Calculations on LaZnGa2Al [I-4m2] with r2SCAN yield a nearest-neighbour Ga–Ga distance of 2.50 Å, a NN Ga–Al separation of 2.59 Å, a NN Zn–Ga separation of 2.59 Å and a NN La–Ga separation of 3.29 Å.

Calculations on CaB8O11(OH)4 [P21] with r2SCAN yield a bulk modulus K of 36 GPa.

Calculations on AgAu8Ga2 [C2/m] with r2SCAN yield a Fermi-level DOS projected onto Ag 4d orbitals (per eV per Ag atom) of 0.038, a Fermi-level DOS projected onto Au 5d orbitals (per eV per Au atom) of 0.072, a Fermi-level DOS projected onto Ga 4s orbitals (per eV per Ga atom) of 0.098 and a Fermi-level DOS projected onto Ga 4p orbitals (per eV per Ga atom) of 0.34.

Calculations on Pb3CdCl8 [C222] with r²SCAN+rVV10 yield an electron effective mass m* of 0.47 mₑ.

Calculations on Ca6N3I2Cl [P-3m1] with r²SCAN + SOC yield a VB spin splitting of 0.00 meV, a linear-in-k valence-band spin-splitting parameter of 0.00 eV Å, a spin-splitting energy ΔE (CB) of 0.00 meV and a k-linear conduction-band spin-splitting coefficient of 0.00 eV Å.

With r2SCAN, we obtain for HfTa3C2 [P-3m1] a single-crystal elastic constant C11 of 483 GPa, a single-crystal elastic constant C12 of 112 GPa, a single-crystal elastic constant C13 of 108 GPa, a single-crystal elastic constant C33 of 477 GPa, a single-crystal elastic constant C44 of 102 GPa and a single-crystal elastic constant C14 of 45.4 GPa.

With r2SCAN, we obtain for SrAu2Zn [R-3m] an unscreened plasma frequency of 5.90 eV, a root mean square (RMS) electron velocity on the Fermi surface of 9.23 ×10⁵ m/s, a λ × ρ_0 of 14.1 ×10⁻¹⁶ Ω m², a minimum plasma frequency of 3.42 eV, a highest plasma frequency ω_p in any direction of 6.81 eV and a product of resistivity and electron mean free path along the most favourable axis of 11.1 ×10⁻¹⁶ Ω m².

Calculations on CsSiF5 [Imm2] with r2SCAN yield a ΔH_f of -3.36 eV/atom.

Calculations on CaGa4S7 [Pmn21] with HSE06 yield a calculated minimum direct band gap of 3.79 eV and a calculated band gap with SOC of 3.79 eV.

With HSE06, we obtain for Tl6Br5F [C2/m] a calculated minimum direct band gap of 2.45 eV, a calculated band gap with SOC of 2.22 eV and a calculated lowest direct energy gap with spin–orbit effects of 2.25 eV.

Calculations on MnP4O12 [P21] with r²SCAN+U yield an electric field gradient (EFG) V_zz at manganese nuclei of -4.53 ×10²¹ V/m², a η of the EFG at Mn of 0.30, a magnitude of C_Q(Mn) of 36.1 MHz and a highest zero-field quadrupole resonance frequency of the Mn nuclei of 10.7 MHz.

With r2SCAN, we obtain for Y3Cu3Ga [C2/m] an electric field gradient (EFG) V_zz at gallium nuclei of 5.21 ×10²¹ V/m², a η of the EFG at Ga of 0.36, a magnitude of C_Q(Ga) of 21.6 MHz and a highest zero-field quadrupole resonance frequency of the Ga nuclei of 11.0 MHz.